Computed values

hcp Co in P63/mmc, Mn on Co's site / PBEsol / local moment on the solute: -2.4 μB / change in the total moment from the defect: -6.5 μB
fcc nickel, substitutional Be atom (BeNi) / PBEsol / local moment on the solute: 0.0 μB / change in the total moment from the defect: -1.8 μB
fcc copper, substitutional Fe atom (FeCu) / PBEsol / local moment on the solute: 2.5 μB / change in the total moment from the defect: 2.7 μB
fcc iridium in Fm-3m, Co–vacancy pair (VIr–CoIr), in the energetically most favorable arrangement on its migration route / PBEsol / local moment on the solute: 1.1 μB / change in the total moment from the defect: 1.2 μB
Ag in Fm-3m, Mn on Ag's site / PBEsol / local moment on the solute: 4.0 μB / change in the total moment from the defect: 4.2 μB
MnP-type nickel monosilicide, vacancy–Cr complex (VNi–CrNi), in the energetically most favorable arrangement on its migration route / PBEsol (remark: not checked against measurements) / local moment on the solute: 0.0 μB / change in the total moment from the defect: 0.0 μB
theta-tantalum nitride, vacancy–Ge complex (VTa–GeTa), in the energetically most favorable arrangement on its migration route / PBEsol (remark: not checked against measurements) / local moment on the solute: 0.0 μB / change in the total moment from the defect: 0.0 μB
ferrite (iron), substitutional Si atom (SiFe) / RPBE / local moment on the solute: -0.1 μB / change in the total moment from the defect: -1.3 μB
body-centered cubic tungsten, substitutional Mn atom (MnW) / r²SCAN / local moment on the solute: 3.1 μB / change in the total moment from the defect: 3.2 μB
alpha-titanium in P63/mmc, Zn–vacancy pair (VTi–ZnTi), in the energetically most favorable arrangement on its migration route / r²SCAN / local moment on the solute: 0.0 μB / change in the total moment from the defect: 0.8 μB
cubic aluminum (Al) in Fm-3m, Mn–vacancy pair (VAl–MnAl), in the energetically most favorable arrangement on its migration route / RPBE / local moment on the solute: 2.7 μB / change in the total moment from the defect: 2.7 μB
Mo in Im-3m, Fe on Mo's site / r²SCAN / local moment on the solute: 2.9 μB / change in the total moment from the defect: 3.1 μB